DFT results

We ran r2SCAN on ZnSO4 (space group I-4) and found that its modulus of the sulfur nuclear quadrupole coupling e²Qq/h is 0.740 MHz, its highest pure quadrupole resonance frequency of sulfur is 0.370 MHz, its electric field gradient (EFG) V$_{zz}$ at oxygen nuclei is 14.3 ×10²¹ V/m², its η of the EFG at O is 0.25, its modulus of the oxygen nuclear quadrupole coupling e²Qq/h is 8.83 MHz and its highest pure quadrupole resonance frequency of oxygen is 2.62 MHz.
When K2LiRhBr6 (space group P-3m1) is calculated with r2SCAN+rVV10, the modulus of the bromine nuclear quadrupole coupling e²Qq/h is 277 MHz and the highest pure quadrupole resonance frequency of bromine is 139 MHz.
We ran r2SCAN+rVV10 on C$_{16}$H$_{8}$Cl$_{2}$N$_{2}$O$_{2}$S$_{2}$ (space group P$\bar{1}$, No. 2) and found that its modulus of the nitrogen nuclear quadrupole coupling e²Qq/h is 2.98 MHz, its highest pure quadrupole resonance frequency of nitrogen is 2.62 MHz, its electric field gradient (EFG) V$_{zz}$ at sulfur nuclei is -19.7 ×10²¹ V/m², its η of the EFG at S is 0.99, its modulus of the sulfur nuclear quadrupole coupling e²Qq/h is 33.0 MHz and its highest pure quadrupole resonance frequency of sulfur is 19.0 MHz.
We ran r2SCAN on In$_{2}$AlN$_{3}$ (space group Cmc2$_{1}$, No. 36) and found that its modulus of the aluminum nuclear quadrupole coupling e²Qq/h is 0.587 MHz and its highest pure quadrupole resonance frequency of aluminum is 0.172 MHz.
When LaCoPN (space group P4/nmm, No. 129) is calculated with r2SCAN, the modulus of the cobalt nuclear quadrupole coupling e²Qq/h is 42.6 MHz, the highest pure quadrupole resonance frequency of cobalt is 9.13 MHz, the electric field gradient (EFG) V$_{zz}$ at phosphorus nuclei is 4.06 ×10²¹ V/m², the η of the EFG at P is 0.00, the electric field gradient (EFG) V$_{zz}$ at nitrogen nuclei is 2.22 ×10²¹ V/m² and the η of the EFG at N is 0.00.
When BaMg$_{2}$AuGe (space group I4mm, No. 107) is calculated with r2SCAN, the modulus of the magnesium nuclear quadrupole coupling e²Qq/h is 2.21 MHz, the highest pure quadrupole resonance frequency of magnesium is 0.606 MHz, the electric field gradient (EFG) V$_{zz}$ at germanium nuclei is 8.75 ×10²¹ V/m², the η of the EFG at Ge is 0.00, the modulus of the germanium nuclear quadrupole coupling e²Qq/h is 41.5 MHz and the highest pure quadrupole resonance frequency of germanium is 6.91 MHz.
We ran r2SCAN on BaGaF$_{5}$ (space group P2$_{1}$2$_{1}$2$_{1}$, No. 19) and found that its modulus of the gallium nuclear quadrupole coupling e²Qq/h is 18.1 MHz and its highest pure quadrupole resonance frequency of gallium is 9.10 MHz.
We ran r2SCAN+rVV10 on C$_{6}$H$_{4}$BO$_{2}$Cl (space group C2/c, No. 15) and found that its modulus of the oxygen nuclear quadrupole coupling e²Qq/h is 7.96 MHz, its highest pure quadrupole resonance frequency of oxygen is 2.39 MHz, its electric field gradient (EFG) V$_{zz}$ at chlorine nuclei is 21.4 ×10²¹ V/m², its η of the EFG at Cl is 0.26, its modulus of the chlorine nuclear quadrupole coupling e²Qq/h is 42.4 MHz and its highest pure quadrupole resonance frequency of chlorine is 21.4 MHz.
We ran r2SCAN on NaLa2RhO6 (space group P21/c) and found that its modulus of the lanthanum nuclear quadrupole coupling e²Qq/h is 53.5 MHz, its highest pure quadrupole resonance frequency of lanthanum is 11.4 MHz, its electric field gradient (EFG) V$_{zz}$ at rhodium nuclei is 14.8 ×10²¹ V/m² and its η of the EFG at Rh is 0.14.
We ran r2SCAN on Zr$_{2}$Cu$_{2}$In (space group P4/mbm, No. 127) and found that its modulus of the copper nuclear quadrupole coupling e²Qq/h is 12.0 MHz, its highest pure quadrupole resonance frequency of copper is 6.81 MHz, its electric field gradient (EFG) V$_{zz}$ at indium nuclei is 8.27 ×10²¹ V/m², its η of the EFG at In is 0.00, its modulus of the indium nuclear quadrupole coupling e²Qq/h is 154 MHz and its highest pure quadrupole resonance frequency of indium is 25.7 MHz.
We ran r2SCAN+rVV10 on C$_{5}$H$_{7}$ClNO$_{4}$PZn (space group P2$_{1}$/c, No. 14) and found that its modulus of the zinc nuclear quadrupole coupling e²Qq/h is 3.89 MHz, its highest pure quadrupole resonance frequency of zinc is 1.11 MHz, its electric field gradient (EFG) V$_{zz}$ at phosphorus nuclei is 2.35 ×10²¹ V/m², its η of the EFG at P is 0.55, its electric field gradient (EFG) V$_{zz}$ at chlorine nuclei is 10.7 ×10²¹ V/m² and its η of the EFG at Cl is 0.03.
When MoPd$_{2}$Cu (space group P4/mmm, No. 123) is calculated with r2SCAN, the modulus of the palladium nuclear quadrupole coupling e²Qq/h is 11.5 MHz, the highest pure quadrupole resonance frequency of palladium is 3.44 MHz, the electric field gradient (EFG) V$_{zz}$ at copper nuclei is 1.20 ×10²¹ V/m², the η of the EFG at Cu is 0.00, the modulus of the copper nuclear quadrupole coupling e²Qq/h is 6.40 MHz and the highest pure quadrupole resonance frequency of copper is 3.20 MHz.
We ran r2SCAN on Ag$_{3}$ScCl$_{6}$ (space group R$\bar{3}$, No. 148) and found that its modulus of the chlorine nuclear quadrupole coupling e²Qq/h is 11.0 MHz and its highest pure quadrupole resonance frequency of chlorine is 6.32 MHz.
When CrTiV$_{2}$O$_{6}$ (space group R3, No. 146) is calculated with r2SCAN+U, the modulus of the titanium nuclear quadrupole coupling e²Qq/h is 1.54 MHz and the highest pure quadrupole resonance frequency of titanium is 0.330 MHz.
We ran r2SCAN+rVV10 on Sc$_{2}$SbTe (space group P6$_{3}$/mmc, No. 194) and found that its modulus of the antimony nuclear quadrupole coupling e²Qq/h is 39.9 MHz, its highest pure quadrupole resonance frequency of antimony is 12.0 MHz, its electric field gradient (EFG) V$_{zz}$ at tellurium nuclei is -0.76 ×10²¹ V/m² and its η of the EFG at Te is 0.00.
We ran r2SCAN+rVV10 on Rb$_{2}$K$_{2}$HgSb$_{2}$ (space group R$\bar{3}$m, No. 166) and found that its modulus of the potassium nuclear quadrupole coupling e²Qq/h is 0.943 MHz, its highest pure quadrupole resonance frequency of potassium is 0.472 MHz, its electric field gradient (EFG) V$_{zz}$ at antimony nuclei is 24.7 ×10²¹ V/m², its η of the EFG at Sb is 0.00, its modulus of the antimony nuclear quadrupole coupling e²Qq/h is 324 MHz and its highest pure quadrupole resonance frequency of antimony is 97.1 MHz.
When BaBi$_{2}$Se$_{4}$ (space group Cmcm, No. 63) is calculated with r2SCAN+rVV10, the modulus of the bismuth nuclear quadrupole coupling e²Qq/h is 142 MHz and the highest pure quadrupole resonance frequency of bismuth is 23.6 MHz.
We ran r2SCAN+U on SrLaFe$_{2}$O$_{6}$ (space group R32, No. 155) and found that its modulus of the lanthanum nuclear quadrupole coupling e²Qq/h is 25.7 MHz, its highest pure quadrupole resonance frequency of lanthanum is 5.51 MHz, its electric field gradient (EFG) V$_{zz}$ at iron nuclei is 0.43 ×10²¹ V/m² and its η of the EFG at Fe is 0.00.
We ran r2SCAN on Sc3AsS (space group Pnma) and found that its modulus of the sulfur nuclear quadrupole coupling e²Qq/h is 4.36 MHz and its highest pure quadrupole resonance frequency of sulfur is 2.18 MHz.
When La$_{2}$Zn$_{2}$In (space group Cmmm, No. 65) is calculated with r2SCAN, the modulus of the zinc nuclear quadrupole coupling e²Qq/h is 13.4 MHz, the highest pure quadrupole resonance frequency of zinc is 3.74 MHz, the electric field gradient (EFG) V$_{zz}$ at indium nuclei is 10.3 ×10²¹ V/m², the η of the EFG at In is 0.26, the modulus of the indium nuclear quadrupole coupling e²Qq/h is 193 MHz and the highest pure quadrupole resonance frequency of indium is 32.0 MHz.
When C$_{7}$H$_{7}$ClCuN (space group P2$_{1}$/c, No. 14) is calculated with r2SCAN+rVV10, the modulus of the copper nuclear quadrupole coupling e²Qq/h is 16.4 MHz, the highest pure quadrupole resonance frequency of copper is 8.50 MHz, the electric field gradient (EFG) V$_{zz}$ at chlorine nuclei is 8.92 ×10²¹ V/m², the η of the EFG at Cl is 0.62, the modulus of the chlorine nuclear quadrupole coupling e²Qq/h is 17.6 MHz and the highest pure quadrupole resonance frequency of chlorine is 9.36 MHz.
We ran r2SCAN on Mg$_{2}$NiRhSb$_{2}$ (space group Ibam, No. 72) and found that its modulus of the nickel nuclear quadrupole coupling e²Qq/h is 9.05 MHz, its highest pure quadrupole resonance frequency of nickel is 4.73 MHz, its electric field gradient (EFG) V$_{zz}$ at rhodium nuclei is -3.40 ×10²¹ V/m², its η of the EFG at Rh is 0.70, its electric field gradient (EFG) V$_{zz}$ at antimony nuclei is -14.5 ×10²¹ V/m² and its η of the EFG at Sb is 0.15.
When Ca$_{5}$Mg$_{2}$Ni$_{2}$ (space group Cmce, No. 64) is calculated with r2SCAN, the modulus of the nickel nuclear quadrupole coupling e²Qq/h is 2.83 MHz and the highest pure quadrupole resonance frequency of nickel is 1.42 MHz.
We ran r2SCAN on ScMgPt (space group Pnma, No. 62) and found that its modulus of the magnesium nuclear quadrupole coupling e²Qq/h is 5.49 MHz and its highest pure quadrupole resonance frequency of magnesium is 1.63 MHz.